Rb$_{2}$MgGeS$_{4}$ (space group I$\bar{4}$2m, No. 121); PBEsol; hole effective mass m$_{h}$* harmonically averaged over directions 0.766 m0; VRH shear modulus G 14.11 GPa; Young's modulus (Voigt–Reuss–Hill average) 35.98 GPa; C$_{11}$ 48.59 GPa; C$_{12}$ 10.85 GPa
SiO2 (space group Ama2), at 8 GPa; PBEsol (remark: doubtful); hole effective mass m$_{h}$* harmonically averaged over directions 4.064 m0
cadmium silicon phosphide (space group I$\bar{4}$2d, No. 122), uniaxial [110] strain of -0.8%; r²SCAN; hole effective mass m$_{h}$* harmonically averaged over directions 0.298 m0; strain energy 0.455 meV per atom; axial stress under uniaxial loading (tensile positive) -0.866 GPa; vs lab value: unstrained CdSiP2 (chalcopyrite, I-42d): hole mass 0.7 m_e
perovskite strontium stannate (space group Pnma, No. 62); r2SCAN+D3(BJ)-ATM (remark: doubtful); hole effective mass m$_{h}$* harmonically averaged over directions 1.871 m0
Pb$_{5}$S$_{2}$SeTe$_{2}$ (space group I4mm, No. 107), (110) in-plane biaxial strain of +1%; AK13; hole effective mass m$_{h}$* harmonically averaged over directions 0.293 m0
GeCl$_{3}$F$_{3}$Si (space group C2/m, No. 12); r2SCAN+rVV10 (remark: doubtful); hole effective mass m$_{h}$* harmonically averaged over directions 1.666 m0
C$_{4}$Cl$_{4}$S$_{3}$ (space group P$\bar{1}$, No. 2), under 4.5 GPa pressure; rVV10; hole effective mass m$_{h}$* harmonically averaged over directions 3.323 m0
CsIn$_{4}$I$_{5}$ (space group R$\bar{3}$m, No. 166); r²SCAN; hole effective mass m$_{h}$* harmonically averaged over directions 0.574 m0; VRH shear modulus G 5.43 GPa; Young's modulus (Voigt–Reuss–Hill average) 14.47 GPa; C$_{11}$ 21.38 GPa; C$_{12}$ 8.49 GPa
spinel Y2CdS4 (space group Fd-3m); LDA; hole effective mass m$_{h}$* harmonically averaged over directions 0.450 m0
CdGa$_{2}$GeAs$_{4}$ (space group I$\bar{4}$2m, No. 121); r²SCAN; hole effective mass m$_{h}$* harmonically averaged over directions 0.084 m0; VRH shear modulus G 38.64 GPa; Young's modulus (Voigt–Reuss–Hill average) 97.12 GPa; C$_{11}$ 103.9 GPa; C$_{12}$ 48.68 GPa
rubidium lead trichloride (space group R$\bar{3}$c, No. 167); LDA; hole effective mass m$_{h}$* harmonically averaged over directions 0.294 m0
Y4Ag4Se3STe4 (space group Pm), +5.4% shear strain between [001] and [010]; PBEsol; hole effective mass m$_{h}$* harmonically averaged over directions 0.538 m0; strain energy 4.268 meV per atom; tangential stress 0.941 GPa
C$_{26}$H$_{26}$Br$_{2}$N$_{2}$Te$_{3}$ (space group P$\bar{1}$, No. 2); rVV10 (remark: doubtful); hole effective mass m$_{h}$* harmonically averaged over directions 2.452 m0
MnNiCl$_{6}$ (space group P$\bar{3}$1m, No. 162); vdW-DF-cx; hole effective mass m$_{h}$* harmonically averaged over directions 1.484 m0; maximum spin magnetic moment on a single atom 2.764 μB
NaInSnTe4 (space group I-4); PBEsol (remark: doubtful); hole effective mass m$_{h}$* harmonically averaged over directions 0.346 m0
KLiCrO$_{4}$ (space group I$\bar{4}$, No. 82), (001) in-plane biaxial strain of -1%; PBEsol (remark: doubtful); hole effective mass m$_{h}$* harmonically averaged over directions 5.263 m0
Zn$_{3}$InGaSe$_{6}$ (space group R3, No. 146); TASK; hole effective mass m$_{h}$* harmonically averaged over directions 0.504 m0
RaAg$_{2}$SiS$_{4}$ (space group I222, No. 23), +2.4% [010]/[001] shear strain; PBEsol; hole effective mass m$_{h}$* harmonically averaged over directions 0.417 m0; strain energy 0.503 meV per atom; tangential stress 0.291 GPa
C$_{16}$H$_{24}$Br$_{4}$CuN$_{2}$ (space group C2, No. 5); N12 (remark: doubtful); hole effective mass m$_{h}$* harmonically averaged over directions 6.288 m0
KSrBi (space group P4/nmm, No. 129); AM05 (remark: doubtful); hole effective mass m$_{h}$* harmonically averaged over directions 1.211 m0
C4H6AuF6N2P (space group Pa-3); rVV10 (remark: doubtful); hole effective mass m$_{h}$* harmonically averaged over directions 4.517 m0
Ca4As2ClI (space group R-3m); r²SCAN; hole effective mass m$_{h}$* harmonically averaged over directions 0.657 m0
Li$_{5}$HF$_{4}$ (space group R$\bar{3}$m, No. 166), (0001) in-plane biaxial strain of +3%; LDA; hole effective mass m$_{h}$* harmonically averaged over directions 1.538 m0; strain energy 7.007 meV per atom; half-trace of the in-plane stress tensor (compression negative) 4.659 GPa
C$_{7}$H$_{3}$F$_{2}$As (space group P2$_{1}$/m, No. 11); rVV10 (remark: doubtful); hole effective mass m$_{h}$* harmonically averaged over directions 2.576 m0
Cs$_{4}$RbAuO$_{2}$Te (space group P4/mmm, No. 123); PBEsol (remark: doubtful); hole effective mass m$_{h}$* harmonically averaged over directions 1.655 m0
monoclinic benzene (C$_{6}$H$_{6}$) (space group P2$_{1}$/c, No. 14), (001) in-plane biaxial strain of -1.5%; rVV10 (remark: doubtful); hole effective mass m$_{h}$* harmonically averaged over directions 2.434 m0
LaYAl$_{2}$O$_{6}$ (space group Imm2, No. 44), uniaxially strained by +1.6% along [100], zero transverse strain; PBEsol (remark: doubtful); hole effective mass m$_{h}$* harmonically averaged over directions 1.654 m0
LaYO3 (space group P-6m2), +1.6% biaxial strain in the (0001) plane; r²SCAN; hole effective mass m$_{h}$* harmonically averaged over directions 1.669 m0; strain energy 6.508 meV per atom; half-trace of the in-plane stress tensor (compression negative) 3.293 GPa
MgAg$_{2}$C$_{2}$O$_{6}$ (space group P$\bar{3}$, No. 147); LDA (remark: doubtful); hole effective mass m$_{h}$* harmonically averaged over directions 2.074 m0
cinnabar (mercury sulfide), under 2 GPa pressure; PBEsol+D3(BJ); hole effective mass m$_{h}$* harmonically averaged over directions 1.052 m0
C$_{7}$H$_{8}$N$_{4}$Te (space group P2$_{1}$, No. 4); HSE06+D3(BJ) (remark: doubtful); hole effective mass m$_{h}$* harmonically averaged over directions 6.573 m0
SrMnTeO6 (space group P312); TASK; hole effective mass m$_{h}$* harmonically averaged over directions 2.870 m0; maximum spin magnetic moment on a single atom 3.055 μB